Computed values

crystal & symmetry & theory & result \\
\hline
orthorhombic Cr$_{3}$OsO$_{8}$ & Pmmm & DFT (r2SCAN) & energy relative to competing phases 46 meV atom⁻¹ \\
rhombohedral Ba$_{2}$NiRhO$_{6}$ & R-3m & r2SCAN+U & energy relative to competing phases 3 meV atom⁻¹; total DOS at the Fermi energy 0.45 per eV per atom \\
monoclinic Li$_{2}$Mn$_{3}$B$_{2}$O$_{7}$ & Cc & DFT (r2SCAN) & energy relative to competing phases 48 meV atom⁻¹ \\
orthorhombic V$_{9}$Ir$_{3}$Si$_{4}$ & Pmm2 & DFT (r2SCAN) & energy relative to competing phases 54 meV atom⁻¹; total DOS at the Fermi energy 0.57 per eV per atom \\
cubic Pd$_{2}$HgIn & Fm-3m & DFT (r2SCAN) & energy relative to competing phases 41 meV atom⁻¹ \\
rhombohedral Ca$_{3}$WO$_{6}$ & R-3 & r2SCAN+U & energy relative to competing phases -58 meV atom⁻¹ \\
triclinic S$_{4}$O$_{5}$F$_{8}$ & P1 & r2SCAN+D4 & energy relative to competing phases 71 meV atom⁻¹ \\
LiMn2O4 & Imma & r2SCAN+U & energy relative to competing phases -4 meV atom⁻¹ \\
monoclinic Mn$_{2}$VBr$_{6}$ & P2/m & r2SCAN+rVV10 & energy relative to competing phases 31 meV atom⁻¹ \\
monoclinic PbBiO$_{2}$F & P2$_{1}$/m & DFT (r2SCAN) & energy relative to competing phases 7 meV atom⁻¹ \\
hexagonal Ac$_{2}$Pt$_{3}$Si & P6/mmm & DFT (r2SCAN) & energy relative to competing phases 35 meV atom⁻¹; total DOS at the Fermi energy 0.62 per eV per atom \\
orthorhombic Co$_{3}$OF$_{4}$ & Imm2 & r2SCAN+U & energy relative to competing phases 34 meV atom⁻¹ \\